First-principles data

We ran PBEsol at r2SCAN's lattice on a vacancy of O next to interstitial H in wurtzite ZnO [P63mc] (charge +1, C3v symmetry) (remark: the H fills the vacancy) and found that its average H–Zn bond length (3 bonds of the defect H, 72-site supercell, single k-point) is 1.913 Å.